Simulation summary

HgMnO3 (space group Pm-3m, cubic), neutral mercury on the manganese site, 40-atom supercell by r²SCAN (remark: doubtful) => density of states within about 0.4 eV of the Fermi level 0.206 states/eV per atom, spin polarisation near the Fermi level 19.08 %
HfPtSi (010) (space group Pnma, orthorhombic), 5.8 Å thin film by SevenNet-l3i5 (machine-learned potential) => surface energy 1.79 J/m2
Nb2AlC MAX phase (space group P63/mmc) by PBE => density of states within about 0.4 eV of the Fermi level 0.381 states/eV per atom
WMoSe4 (space group C2/m), sheet, 1 layer by r²SCAN+rVV10 => cleavage energy 0.36 J/m2
ordered PdGe0.5Si0.5 (100) (space group Pmn2_1, orthorhombic), 5.2 Å thin film by PET-OMAD-S (machine-learned potential) => surface energy 1.36 J/m2
Li2TaNbO6 (space group R3, rhombohedral) by GW (G0W0 from PBE) => calculated band gap 5.04 eV
VPtNi (space group Imm2), (010) surface, 5.5 Å film by PBE => mean distance to the nearest neighbour 2.516 Å, distance between the film's outermost nuclei 3.693 Å, shortest distance between two atoms 2.493 Å
ZrNbCN (11-20) (space group P3m1, trigonal), 7.8 Å thin film by PET-OMAD-S (machine-learned potential) => surface energy 3.05 J/m2
Ti3HfCN3 (11-20) (space group R3m, rhombohedral), 7.7 Å thin film by r²SCAN (remark: doubtful: it includes the strain energy of another functional's geometry) => surface energy 3.05 J/m2
monoclinic NaOH (010), 15.2 Å thin film by r²SCAN+D3(BJ) => electron affinity 1.08 eV
ordered Zr0.5Ti0.5Si2 (010) (space group Amm2, orthorhombic), 7.2 Å thin film by LDA => work function 4.57 eV
PtCuAl4 (space group R-3m, rhombohedral), cadmium-on-aluminum substitution (4-fold site), site fraction 1/16 by PBEsol => substitution energy 1.21 eV
delta′-NbN (space group P6_3/mmc, hexagonal) by WC (remark: doubtful: it includes the strain energy of another functional's geometry) => energy of formation -1.39 eV/atom; vs experiment: NbN (phase not stated): formation enthalpy -1.225 eV/atom (298.15 K)
delta-TiH2 (space group Fm-3m, cubic), neutral nitrogen in an interstitial position, 48-atom supercell by LDA => density of states within about 0.4 eV of the Fermi level 0.444 states/eV per atom
TiSnS4 (space group C2/m, monoclinic), nanosheet, 2L by PBE+D3(BJ) => cleavage energy 0.41 J/m2
Pb3CdSe2Te2 (space group C2/m) by PBEsol => calculated band gap 0.43 eV
Ti3Ta2NbC6 (100) (space group C2/m, monoclinic), 4.7 Å thin film by PET-OMat-S (machine-learned potential) => surface energy 3.42 J/m2
SnGeSeTe (11-20) (space group R3m, rhombohedral), 6.3 Å thin film by PBEsol => electron affinity 4.23 eV
HfZrSiGeO8 (space group I-4m2, tetragonal), neutral missing oxygen atom (next to 1 Ge), 36-atom cell, chemical potentials of the pure elements by SevenNet-0 (machine-learned potential) => defect formation energy 3.75 eV
SnPtSe4 (space group P2/m, monoclinic), nanosheet, number of layers: 1 by rVV10 => cleavage energy 0.46 J/m2
Sc4S3Se3, Pb substituting for Sc (next to 4 S and 2 Se) in a sheet, 1 in 8 by RPBE (remark: doubtful) => work function 5.81 eV
ZnInAlS4 (11-20) (space group R3m, rhombohedral), 7.9 Å thin film by HSE06 => ionization energy 6.46 eV
GeSi3C3Sn (space group Cm) by PET-MAD-S 1.6 (machine-learned potential) => bulk modulus 151 GPa
InGaP2 (space group P3m1), (11-20) surface, 10.0 Å film by r²SCAN => ionization energy 5.51 eV
Al2NP (space group R-3m), (11-20) surface, 9.4 Å film by LDA => work function 4.85 eV
Al3PAs2 (space group P3m1, trigonal), neutral missing phosphorus atom, +1.2% biaxial strain in the (0001) plane (cubic {111}), 24-atom supercell, referenced to the pure elements by PET-OMat-S (machine-learned potential) => defect formation energy 3.87 eV
Ga3Te2Se, neutral missing gallium atom (site 6 of 6) in a sheet, 36-atom cell, chemical potentials of the pure elements by MACE-MPA-0+D3(BJ) (machine-learned potential) => defect formation energy 1.57 eV
zinc-blende InN (110), 10.7 Å thin film by PBE => mean distance to the nearest neighbour 2.146 Å, distance between the film's outermost nuclei 9.037 Å, shortest distance between two atoms 2.084 Å
ferroelectric LiNbO3 (space group R3c), (11-20) surface, 10.3 Å film by PBEsol => electron affinity 3.87 eV; vs experiment: LiNbO3 (R3c): electron affinity 1.5 eV
AuCuGe2 (space group P-3m1), (10-10) surface, 10.3 Å film by PBE (remark: doubtful) => density of states within about 0.2 eV of the Fermi level 0.356 states/eV per atom
Cd (001) (space group I4/mmm, tetragonal), 7.2 Å thin film by LDA (remark: doubtful: it includes the strain energy of another functional's geometry) => surface energy 1.07 J/m2; vs experiment: Cd (phase not stated): mean surface energy 0.67 J/m² (573 K)
Al2B3As2P3 (space group Cm, monoclinic) by HSE06@PBE => calculated band gap 0.97 eV